CaCl5Ti (C2/c) (uniaxial strain ε = +1.5% along [001]) was studied in GGA-PBEsol, where its magnetic moment per atom equals 0.1 Bohr magnetons per atom.